Calculated properties

According to PET-OMat-S (machine-learned potential), the point defect $\mathrm{In_{Fe}}$ in FeZrBr$_{6}$ (C2/m) (1-in-4 replacement) (remark: doubtful: it includes the strain energy of another functional's geometry) has a substitution energy of -0.81 eV.